DFT results

FeCu2SiSe4 (space group #42) | HSE06 (remark: doubtful: it includes the strain energy of another functional's geometry) | E_f -0.49 eV/atom
CdSn2As2 (space group R-3m) | HSE06 (remark: doubtful: it includes the strain energy of another functional's geometry) | E_f -0.07 eV/atom